[PBEsol] tantalum silicide (Ta2Si) in I4/mcm, hafnium substitutional on tantalum (Hf_Ta), site fraction 1/16: energy of substitution = -0.24 eV
[HSE06] KNaTeBr6 in P312, (11-20) surface, 7.3 Å film: theoretical lowest direct bandgap = 2.977 eV
[r²SCAN+SOC] ε1-Cu3Ge in Pmmn (remark: doubtful: it includes the strain energy of another functional's geometry): formation energy from the elements = 0.02 eV/atom
[r²SCAN+D3(BJ)-ATM] aluminum bismuth oxide (AlBiO4) in Cmmm, (100) surface plane, 9.7-Å-thick slab: theoretical energy band gap = 0.00 eV
[HISS] Au5Cu, (010) film, about 8 Å thick ({11-20} on the underlying hexagonal axes), with Ag for the outermost Au: theoretical energy band gap = 0.00 eV
[HSE06] (010) intermetallic TiBi2 surface in Fddd, 7.6-Å-thick slab: theoretical energy band gap = 0.00 eV
[PET-OMat-S (machine-learned potential)] intermetallic Co12Ni3Pd in P-6m2: elastic constant C44 = 74.57 GPa, highest zone-center phonon frequency of the computed cell = 308.1 cm-1, Co3Ni–Co3Pd mixing energy (P-6m2 endmembers as reference) = -0.948 meV atom⁻¹, ν (Hill average) = 0.274, longitudinal wave speed cL in a polycrystal = 5.606 km/s, isotropic aggregate VS = 3.130 km/s
[LDA] (001) intermetallic TaPt8 surface in I4/mmm, 7.8-Å-thick slab (remark: doubtful: it includes the strain energy of another functional's geometry): E_surf = 2.93 J/m2